{"compound": "amorphous InGaZnO4 of low density (5.53 g/cm³)", "system": "O atom (bonded to 2 In and 2 Zn; 3.99 Å from the defect) at interstitial H (charge -1; as a hydroxyl; nearest metals Ga at 2.4 Å, In at 2.6 Å, In at 2.7 Å, Ga at 2.7 Å and Ga at 2.9 Å)", "method": "HSE06 on r2SCAN geometries", "remark": "such values missed their lab check; a learned potential made the glass; metals trap two of the electrons, and in HSE06 such forms are almost never as stable as charge +1; the sign means little, as η is near 1", "¹⁷O QCC (C_Q) [MHz]": 0.98}